Calculated properties

| compound | space group | case | method | remark | result |
|---|---|---|---|---|---|
| gas-phase reaction SiCl3(OMe) → SiHCl3 + HCHO | - | - | ωB97M(2)//PBE0-D3(BJ) | not checked against measurements | reaction enthalpy at 298 K 197.4 kJ/mol |
| L12 Al3Sc(111) / 7 atomic planes of Ti-terminated rock-salt TiN(111) / L12 Al3Sc(111) junction | - | stack order bottom-up, domain matching of 1:4:1 surface cells, strains within 2.3%, close-packed directions coincident, electrodes aligned | LAK + Landauer transport | the same calculation in r2SCAN missed its lab check on sharp joins of pure metals; an idealized interface | area-specific resistance 8.95 fΩ m²; mean probability of electron backscattering at the interface 82.8 %; ballistic Landauer conductance per unit area 0.09255 ×10¹⁵ S/m² |
| gas-phase reaction Zn(NH2)(NMe2) → Zn(NMe2) + NH2 | - | - | a collision-limit estimate on PBE0-D3(BJ) | not checked against measurements | log10 of the upper limit to the high-pressure-limit rate constant (s⁻¹) at 200 °C -19.5; log10 of the upper limit to the high-pressure-limit rate constant (s⁻¹) at 300 °C -12.9; log10 of the upper limit to the high-pressure-limit rate constant (s⁻¹) at 400 °C -8.3 |
| bond cleavage in gaseous RuO₂F⁻ yielding RuO₂⁻ and a neutral F atom | - | - | ωB97M-V//ωB97X-D3(BJ) | not checked against measurements | 0 K dissociation energy 4.81 eV |
| amorphous In-Ga-Zn oxide (In:Ga:Zn = 1:1:4) | - | Ga atom (bonded to 4 O and 1 H; to 5 O without the defect; 1.85 Å from the defect) at an O vacancy holding one H (charge -1; as H on metal; the missing O was bonded to 1 In, 1 Ga and 2 Zn; nearest metals Zn at 1.6 Å, In at 1.6 Å, Zn at 2.1 Å, Zn at 2.4 Å and Ga at 2.9 Å) | r2SCAN meta-GGA | not checked against measurements; a learned potential made the glass; it may ionize in a larger cell; metals trap two of the electrons, and in HSE06 such forms are almost never as stable as charge +1; without the cell's charged background, about 0.2 eV higher per unit of positive charge; with the core hole its sign may differ | Ga 1s binding energy shift in the initial-state approximation, relative to the Ga mean in the pristine film -0.07 eV; Ga 1s binding energy shift in the initial-state approximation, relative to the same atom without the defect 0.07 eV |
| interstitial B at the Σ3 (111)[1-10] symmetric tilt grain boundary in fluorite NiSi2 | - | one solute atom per 0.88 nm² | r2SCAN meta-GGA | not checked against measurements | Rice-Wang change in work of separation per solute atom, solute at its most stable site on either fracture surface (negative if embrittling) 1.21 eV; solute-induced change in work of separation, with the solute at its most stable site on either fracture surface 0.22 J m-2; fracture-surface segregation energy, lowest over the sites of both surfaces, relative to interstitial solute in bulk NiSi₂ (negative = attractive) -2.28 eV |
| gas-phase reaction Ag(NMe2) → AgH + MeN=CH2 | - | - | transition-state theory on ωB97M-V//PBE0-D3(BJ) | not checked against measurements | log10 of the first-order rate coefficient at the high-pressure limit, in s⁻¹, at 200 °C -2.0; log10 of the first-order rate coefficient at the high-pressure limit, in s⁻¹, at 300 °C 0.8; log10 of the first-order rate coefficient at the high-pressure limit, in s⁻¹, at 400 °C 2.7 |
| gaseous Ta(NMe2)4 | - | - | PBE0-D3(BJ) | - | Ta-N bond distance, center to ligand 1.990 Å; intrinsic atomic orbital charge on the central Ta 1.30 e; QTAIM atomic charge q(Ta) at the central atom 2.31 e |
| clean (0001) surface of β-Si₃N₄ | - | O atom (in C5H7O2; bonded to C, and to Si of the surface; accepting an H bond from N; one of 2 alike) of reacted acetylacetone (enol) (split into C5H7O2 (on N and Si) and H (on N)), areal coverage of 0.67 per square nanometer | HSE06 ΔSCF on r2SCAN+rVV10 geometries | not checked against measurements; the surface is metastable, as it has a lower form; other products may be lower | core-level shift (CLS) of O 1s with respect to O bound to C in the free acetylacetone molecule 0.00 eV |
| the reaction C2H6* → 2 CH3* on Al/Ir-terminated IrAl(110) | - | - | harmonic transition-state theory on rev-vdW-DF2 | this method missed its lab check on barriers | 200 °C forward rate constant, log10(k/s⁻¹) -18.3; 300 °C forward rate constant, log10(k/s⁻¹) -13.2; 400 °C forward rate constant, log10(k/s⁻¹) -9.5; log10(k_rev/s⁻¹) at 300 °C, per site at unit coverages -10.6; log10 of the probability of reaction per surface impingement from the gas at 300 °C -25.2 |
| bare AlAs(110) | - | reaction Bi (adatom) + As (top layer) → Bi (top layer) + As (adatom) (an adatom's exchange into the top layer), A = 1.36 nm² per surface cell | r2SCAN+rVV10 | not checked against measurements; a lower path may exist | forward activation energy 1.76 eV; reverse barrier 0.79 eV |
| ionizing collision of an electron with a free BHF₂ molecule producing BF₂ + H⁺ + 2e | - | - | B2GP-PLYP-D3(BJ)//ωB97X-D3(BJ) | not checked against measurements | reaction threshold energy from thermochemistry at 0 K 18.13 eV |
| interfacial S in Mo(110)/bcc Ta(110) matched in a coincidence cell | - | areal solute density 1/0.63 nm⁻², commensurate 9:8 surface cells, θ = 19.5°, ε(Ta) = 1.1%, 1.1% | RPBE | not checked against measurements; an idealized interface, with no sites tried inside the Ta; an atom of the conductor has entered the other material | segregation energy at the most stable site, relative to a substitutional site in bulk Mo (negative = favorable segregation) -2.10 eV |
| monoclinic HfO2 | P21/c | interstitial Co, net spin 2 μB at charge +3 and 1 μB at charge +2 | HISS | the host also self-traps holes; such values missed their lab check | vertical emission energy for recombination of a valence band hole with the defect in charge state +2 0.38 eV; vertical absorption energy for exciting a valence band electron to the defect at charge +3 2.28 eV |
| isolated Cu adatom on Ta(110) with 25% Ni in the top layer | - | - | transition-state theory on PBEsol | not checked against measurements; the added element's arrangement is assumed; the prefactor is assumed, and may be tenfold off | kex per path, adatom ↔ surface atom (T = 25 °C) 1.8 s⁻¹; kex per path, adatom ↔ surface atom (T = 100 °C) 500 s⁻¹; kex per path, adatom ↔ surface atom (T = 250 °C) 310000 s⁻¹; kex per path, adatom ↔ surface atom (T = 400 °C) 1.1e+07 s⁻¹ |
| In-Ga-Zn oxide (amorphous, 2:2:1 metal atomic ratio) | - | O atom (neighbours Ga at 1.86 Å (which has 4 O), Ga at 1.88 Å (4 O), In at 2.18 Å (5 O)), sample 6, generated by quenching, no defect introduced | LAK ΔSCF on r2SCAN geometries | not checked against measurements; a learned potential made the glass | O 1s binding energy relative to the average for oxygen in the defect-free film 0.21 eV |